Simulation summary

Compound; Symmetry; System; Theory; Cell volume per atom [A^3/atom]
HfSiSe4; P-4m2, #115; -; DFT (PBE); 23.4
SiGe; Cm; +0.8% uniaxial strain along [010]; GFN1-xTB (tight binding); 23.2
Pd2Ni2SiGe3; Pm, #6; +1% biaxial strain in the (001) plane; PW91; 15.1
Mg2SnGeO6; R3; +0.8% uniaxial strain along [1-100]; MACE-MPA-0 (machine-learned potential); 10.9
HgZnSSe; R3m, #160; -2.4% uniaxial strain along [0001]; DFT (LDA); 22.3
CuSb2GaTe5; P3m1; -; PBE+D3(BJ); 26.8
La4AgAuCu2Se8; P2, #3; +1.5% uniaxial strain along [010]; PET-OMat-S (machine-learned potential); 25.0
Mg2Zn3S5; R3m, #160; -; DFT (LDA); 20.1